Calculated properties

With PBE+D3(BJ), we obtain for Mo1 S4 Ti1 (P-6m2) an E_form of -1.1 eV atom⁻¹. With PBEsol, we obtain for K1 La1 O6 Sn2 (P4/mmm) an E_form of -2.2 eV atom⁻¹. With PBE+D3, we obtain for In2BiF (P4/nmm) (remark: doubtful: it includes the strain energy of another functional's geometry) an E_form of -0.8 eV atom⁻¹. With PBE, we obtain for Cd5 Mg1 O6 (P3m1) an E_form of -1.2 eV atom⁻¹. Calculations on O6 Pb2 Ti1 Zr1 (R3m) with BLYP yield an E_form of -2.5 eV atom⁻¹. With PBE+D3(BJ), we obtain for SnGe2SiO8 (C2) (remark: doubtful: it includes the strain energy of another functional's geometry) an E_form of -1.8 eV atom⁻¹. With SevenNet-l3i5+D3(BJ) (machine-learned potential), we obtain for In2 Mg2 O5 (C2/m) an E_form of -2.1 eV atom⁻¹. With PBEsol, we obtain for Ag2 H2 O1 Se1 (Pm) an E_form of -0.2 eV atom⁻¹. Calculations on a nanosheet of Nb1 Se2 with PBEsol yield an E_form of -0.9 eV atom⁻¹. Calculations on O4 Ta1 Ti1 (P-4m2) with PBE (remark: doubtful: it includes the strain energy of another functional's geometry) yield an E_form of -2.7 eV atom⁻¹. Calculations on Be2NiCo (Fm-3m) with MACE-MPA-0 (machine-learned potential) yield an E_form of -0.4 eV atom⁻¹. With LDA, we obtain for Nb1 S8 Ta1 W2 (Pmm2) (remark: doubtful: it includes the strain energy of another functional's geometry) an E_form of -1.1 eV atom⁻¹.